When an O atom (bonded to 2 In, 1 Ga and 1 Zn; 2.96 Å from the defect) at an O vacancy (charge +2; the missing O was bonded to 3 In; nearest metals In at 2.1 Å, In at 2.2 Å, In at 2.2 Å, Zn at 3.0 Å and In at 3.2 Å) in non-crystalline InGaZnO$_4$ is calculated with r2SCAN (remark: such values missed their lab check; a learned potential made the glass), the C_Q (e²qQ/h) of ¹⁷O is 2.22 MHz and the η (EFG) is 0.60.